DFT results

With rev-vdW-DF2, we obtain for an ordered monolayer of the thiol C11H25NS (R-SH → RS* + H*, R = 11-aminoundecyl, H* on a surface anion) on clean GaN(10-10) (surface density 2.43 molecules per nm², 2 in each cell) (remark: this kind of calculation missed its lab check; such changes were mostly too negative) a ΔΦ (vacuum level shift, no band bending) of -0.68 eV.
With PBE0-D3(BJ)//ωB97X-D3(BJ), we obtain for the gas-phase dissociative electron attachment e⁻ + SiF3(iPr-amd) → SiF2(iPr-amd)⁻ (rearranged) + F (iPr-amd: N,N'-diisopropylacetamidinato) (remark: not checked against measurements) a thermodynamic threshold energy at 0 K of 5.04 eV.
With r2SCAN+rVV10//rev-vdW-DF2, we obtain for the reaction Ni(Me-amd)2* → Ni(Me-amd)* + Me-amd* on Ni(111) (Me-amd: N,N'-dimethylacetamidinate) (remark: the same calculation in rev-vdW-DF2 missed its lab check; the barrier may be too low, as DFT didn't follow the whole path) an activation energy from the adsorbed reactant of 0.78 eV and an energy of the activated complex relative to the reactant in the gas phase of -3.03 eV.
With r2SCAN+rVV10, we obtain for a loss peak (mostly the wag of CH2 bonded to C and three Mo) in the infrared difference spectrum (after less before, reacting groups only, field normal to the surface, 20 cm-1 line width) of the step Et* + H* → C2H6 (earlier: C2H6 dissociates at a bond to H) on bare Mo(110) surface (lateral cell size 1.1 nm²) (remark: not checked against measurements; the product may have lower forms) an IR int. loss (normalized per cell, height-matched single line) of 1.8 km/mol.
Calculations on Hf on Al's site next to Sc on Al's site in wurtzite AlN (P63mc) (in its lowest form at each charge) with DFT-r2SCAN (remark: its two charges lie on unlike sites or axes; not checked against measurements) yield a trap level E_t − E_v (0/-) of 4.56 eV, a pressure derivative of the (0/-1) level position above the valence-band maximum of 3 meV/GPa and a d(E_C − E_T)/dp, 0/-1 level of 40 meV/GPa.
Calculations on Y on Hf's site next to interstitial Cu in monoclinic HfO2 (P21/c) (in its lowest form at each charge) with DFT-r2SCAN (remark: not checked against measurements) yield a lowest of the three principal elastic dipole components, charge +2, Fermi level pinned to the VBM (positive = lattice dilation) of 12.3 eV, an intermediate principal value of the elastic dipole tensor (positive = expansive) for charge state +2, Fermi level at the VBM of 17.1 eV and a P_max(q = +2, E_F = E_VBM), largest eigenvalue of the elastic dipole tensor (positive = expansion) of 23.8 eV.
With r2SCAN on r2SCAN+rVV10 geometries, we obtain for a surface Pd atom (bonded to H and 9 Pd, and to As of the adsorbate; 0.1 Å above the adsorbate-free surface's top heavy atom) beside reacted AsH3 (split into As (on Pd) and 3 × H (on Pd)) on pristine Pd(111) (adsorbed at an areal density of 0.95/nm²) (remark: other products may be lower) a ground-state Bader charge of Pd of -0.04 e and a Bader atomic charge q(Pd) in the core-hole final state, hole charge counted of 0.15 e.
Calculations on a Ga dangling bond (backed by three As) with added F near the interface of HfO2 on GaAs(110) (0.9 Å into the GaAs from interface 1, the upper (110) face of GaAs against HfO2) with DFT-HSE06 (remark: one site in one model; the site was built around H, so may be tight; a lower structure may be missing; the passivant also bonds to other atoms; not checked against measurements) yield a ΔE(passivation) with F2 molecules as the source or sink of atoms, for ε_F at midgap in GaAs (negative values exothermic) of -4.69 eV and a reaction energy for defect + HF → passivated defect + 1/2 H2 (negative if exothermic), Fermi level at midgap of GaAs of -1.79 eV.